Calculated properties

r²SCAN gives Li3TaO4 (Pmn21) (remark: signs depend on the cell's orientation) an ions' part of the Pockels coefficient (r33) of 1.41 pm/V, an ions' part of the Pockels coefficient (r13) of 0.10 pm/V, an ions' part of the Pockels coefficient (r51) of 0.01 pm/V, an ions' part of the Pockels coefficient (r42) of -0.03 pm/V and an ions' part of the Pockels coefficient (r23) of -0.24 pm/V.

r2SCAN and r2SCAN+rVV10 predicts that SrCaMgBi2 (Cmc21) (remark: signs depend on the cell's orientation) has an ions' part of the Pockels coefficient (r33) of 1.26 pm/V, an ions' part of the Pockels coefficient (r23) of -0.83 pm/V, an ions' part of the Pockels coefficient (r51) of 0.18 pm/V, an ions' part of the Pockels coefficient (r42) of -0.05 pm/V and an ions' part of the Pockels coefficient (r13) of -0.77 pm/V.

r2SCAN and r2SCAN+rVV10 gives AgInSiSe₄ (I4̄) (remark: signs depend on the cell's orientation) an ions' part of the Pockels coefficient (r41) of -1.01 pm/V, an ions' part of the Pockels coefficient (r63) of -0.83 pm/V, an ions' part of the Pockels coefficient (r13) of 0.02 pm/V and an ions' part of the Pockels coefficient (r51) of -0.09 pm/V.

r²SCAN gives HgZn₃S₄ (P4̄3m) (remark: signs depend on the cell's orientation) an ions' part of the Pockels coefficient (r41) of -2.08 pm/V.

r2SCAN and r2SCAN+rVV10 predicts that GeS (Imm2) (remark: signs depend on the cell's orientation) has an ions' part of the Pockels coefficient (r23) of 9.80 pm/V, an ions' part of the Pockels coefficient (r33) of -3.81 pm/V, an ions' part of the Pockels coefficient (r51) of -3.03 pm/V, an ions' part of the Pockels coefficient (r13) of -1.94 pm/V and an ions' part of the Pockels coefficient (r42) of -0.20 pm/V.

r²SCAN predicts that YScIn2O6 (R3) (remark: signs depend on the cell's orientation) has an ions' part of the Pockels coefficient (r33) of 2.56 pm/V, an ions' part of the Pockels coefficient (r11) of -0.51 pm/V, an ions' part of the Pockels coefficient (r22) of -0.66 pm/V, an ions' part of the Pockels coefficient (r51) of -0.06 pm/V, an ions' part of the Pockels coefficient (r41) of 0.03 pm/V and an ions' part of the Pockels coefficient (r13) of 0.21 pm/V.

r²SCAN gives Mg₂SnSiP₄ (I4̄) (remark: signs depend on the cell's orientation) an ions' part of the Pockels coefficient (r63) of -0.32 pm/V, an ions' part of the Pockels coefficient (r41) of -0.22 pm/V, an ions' part of the Pockels coefficient (r51) of -0.04 pm/V and an ions' part of the Pockels coefficient (r13) of -0.15 pm/V.

r²SCAN gives chalcopyrite ZnSiAs₂ (I4̄2d) (remark: signs depend on the cell's orientation) an ions' part of the Pockels coefficient (r63) of 0.38 pm/V and an ions' part of the Pockels coefficient (r41) of 0.44 pm/V.

r2SCAN and r2SCAN+rVV10 gives Ba₂YAlS₅ (Cmc2₁) (remark: signs depend on the cell's orientation) an ions' part of the Pockels coefficient (r23) of -1.09 pm/V, an ions' part of the Pockels coefficient (r42) of -0.59 pm/V, an ions' part of the Pockels coefficient (r33) of -0.41 pm/V, an ions' part of the Pockels coefficient (r13) of 0.09 pm/V and an ions' part of the Pockels coefficient (r51) of -0.04 pm/V.

r²SCAN predicts that Lu₅Y₃O₁₂ (I2₁2₁2₁) (remark: signs depend on the cell's orientation) has an ions' part of the Pockels coefficient (r41) of -0.10 pm/V, an ions' part of the Pockels coefficient (r63) of -0.04 pm/V and an ions' part of the Pockels coefficient (r52) of -0.03 pm/V.

r2SCAN and r2SCAN+rVV10 predicts that Y₄AgBiS₈ (R3m) (remark: signs depend on the cell's orientation) has an ions' part of the Pockels coefficient (r33) of 4.09 pm/V, an ions' part of the Pockels coefficient (r13) of 0.59 pm/V, an ions' part of the Pockels coefficient (r51) of 0.26 pm/V and an ions' part of the Pockels coefficient (r22) of 1.29 pm/V.

r²SCAN gives half-Heusler LiZnAs (remark: signs depend on the cell's orientation) an ions' part of the Pockels coefficient (r41) of 1.39 pm/V.